Simulation summary

We ran PBEsol ΔSCF on r2SCAN+rVV10 geometries on an F atom (in C4F5; bonded to C; F-C 1.37 Å) of reacted hexafluorobutadiene (split into C4F5 (on Mg and O) and F (on Mg)) on clean MgO(100) (coverage 0.71 per nm²) (remark: its lab check passed, but had no case like this; other products may be lower) and found that its BE(F 1s) relative to E_vac of the surface prior to adsorption (single-line experimental calibration) is 691.21 eV.